DFT results

HCOOH on CO-precovered Rh(211) (9.4 CO/nm²), surface cell area 1.07 nm² by rev-vdW-DF2 => d(O_ads–Rh_surf), shortest 2.22 Å, longest O-C bond length in the adsorbate 1.31 Å, r(C–H) within the adsorbate 1.10 Å, r(O–H) within the adsorbate 0.99 Å